Simulation summary

HSE06 on r²SCAN geometries run on amorphous InGaZnO4 with a low mass density of 5.24 g cm⁻³, O atom (bonded to 2 In and 2 Ga; 3.29 Å from the defect) at an O vacancy holding one H (charge +1; as H on metal; the missing O was bonded to 2 Ga and 1 Zn; nearest metals Ga at 1.8 Å, Ga at 2.1 Å, Zn at 2.7 Å, In at 3.6 Å and In at 3.9 Å) (remark: such values missed their lab check; a learned potential made the glass; the sign means little, as η is near 1) finished: nuclear quadrupole coupling constant C_Q of ¹⁷O = 3.48 MHz